DFT results

Calculations on Mg₅Rh₆Si (space group Cmmm) with r2SCAN yield an absorption cross section per unit volume of a small sphere in water from 400 to 700 nm of 22 μm²/μm³ and an absorption cross section per unit volume of a small sphere in water from 700 to 1350 nm of 7.1 μm²/μm³.